Calculated properties

With r²SCAN+rVV10, we obtain for the P21/c monoclinic phase of ZrO₂ with Lu dopants at 12.5% of cation sites and charge-neutralizing O vacancies at 3.12% of sites (stress-free, one quasi-random Zr28Lu4O62 cell) an effective coordination number of Lu of 6.5, a mean bond length of Lu of 2.222 Å, an effective coordination number of Zr of 6.5, a mean bond length of Zr of 2.136 Å, an effective coordination number of O of 3.4 and a mean bond length of O of 2.145 Å.

With r²SCAN+rVV10, we obtain for polar orthorhombic (Pca21) Hf0.5Zr0.5O2 with Lu on 6.25% of the cation sites and compensating vacancies on 1.56% of the O sites ((111) film at -2% biaxial strain, one quasi-random Hf15Zr15Lu2O63 cell) an effective coordination number of Lu of 6.4, a mean bond length of Lu of 2.201 Å, an effective coordination number of Hf of 6.7, a mean bond length of Hf of 2.117 Å, an effective coordination number of Zr of 6.7 and a mean bond length of Zr of 2.129 Å.

Calculations on polar orthorhombic (Pca21) Hf₀.₅Zr₀.₅O₂ with Lu on 18.8% of the cation sites and compensating vacancies on 4.69% of the O sites (stress-free, one quasi-random Hf13Zr13Lu6O61 cell) with r²SCAN+rVV10 (remark: the polar phase is strongly distorted) yield an effective coordination number of Lu of 6.7, a mean bond length of Lu of 2.260 Å, an effective coordination number of Hf of 6.5, a mean bond length of Hf of 2.124 Å, an effective coordination number of Zr of 6.5 and a mean bond length of Zr of 2.136 Å.

With r²SCAN+rVV10, we obtain for t-phase ZrO₂ (space group P42/nmc) with 12.5 cation% Lu and 12.5 cation% Ta (stress-free, one quasi-random Zr24Lu4Ta4O64 cell) an effective coordination number of Lu of 7.6, a mean bond length of Lu of 2.278 Å, an effective coordination number of Zr of 6.8, a mean bond length of Zr of 2.156 Å, an effective coordination number of Ta of 4.8 and a mean bond length of Ta of 1.948 Å.